Crystal & Symmetry & Functional & Energy of formation [eV per atom] & observed \\
\hline
W2LuLiO8 & P2/c, monoclinic & r²SCANh & -2.72 & - \\
AgNa5Sb2 & R-3m, rhombohedral & r²SCAN+rVV10 & -0.46 & - \\
LiTi2Al & Fm-3m & DFT-PBE & -0.05 & - \\
Cs2PbSnI6 & Fm-3m & DFT-r2SCAN & -1.11 & - \\
alpha-Fe2O3 & - & DFT-PBE & -1.28 & formation enthalpy = -824.2 kJ/mol, or -1.708 eV/atom (α, 298 K) \\
GaRh2Li7 & Imma, orthorhombic & DFT-PBE & -0.21 & - \\
KNaCrCl4 & P21 & r²SCAN+rVV10 & -1.89 & - \\
VMnF4 & Cmmm, orthorhombic & r²SCAN+U & -2.97 & - \\
Al2ZnCr & I4/mmm, tetragonal & DFT-r2SCAN & -0.10 & - \\
AgKF3 & R-3c, rhombohedral & DFT-r2SCAN & -2.04 & - \\
PdRuP & P4/nmm, tetragonal & DFT-r2SCAN & -0.58 & - \\
Mn2CO6Se & Pmc2_1, orthorhombic & r²SCAN+U & -1.61 & - \\
Bi2Cs3Br9 & P-3m1, trigonal & DFT-r2SCAN & -1.43 & - \\
CsCl & P-6m2 & r²SCAN+rVV10 & -2.30 & CsCl (Pm-3m): formation enthalpy = -447 kJ/mol (298 K) \\
KLaFe(CN)6 & P-31c & DFT-r2SCAN & -0.33 & - \\
AlAgO2 & P6_3/mmc, hexagonal & r²SCAN+rVV10 & -2.23 & - \\
LiBrO4·3H2O & P6_3mc, hexagonal & r²SCAN+D4 & -0.81 & - \\
CoFeHf2As2 & I-42d, tetragonal & DFT-PBE & -0.62 & - \\
Al2PtLu & Cmcm, orthorhombic & DFT-r2SCAN & -1.06 & - \\
AlCu3S4 & I-42m, tetragonal & r²SCAN+rVV10 & -0.62 & - \\
CuMn3V4 & Im-3m, cubic & DFT-r2SCAN & -0.08 & - \\
Bi2AgKO4 & C2/m, monoclinic & DFT-r2SCAN & -1.10 & - \\
CdBa3Te4 & I-43m, cubic & DFT-PBE & -1.38 & - \\
scheelite-type BiLiF4 & - & r²SCAN+U & -2.81 & - \\